Calculated properties

Compound & Space group & Case & Theory & Remark & Isotropic ⁸⁷Sr hyperfine coupling constant [MHz] & ⁸⁷Sr anisotropic hyperfine coupling b (A∥ = a + 2b) [MHz] \\
\hline
tetragonal SrTiO3 & I4/mcm & Au on Ti's site, charge -2, spin 1/2, about C1 symmetry, nucleus: Sr with 11 O at 2.55 to 2.91 Å, 3.4 Å from the atom with the most spin & DD-PBE0 on HSE06 geometries & this charge is never the stable one; some of the distortion may be the host's own; the isotropic part lacks core polarization & 0.63 & -0.02 \\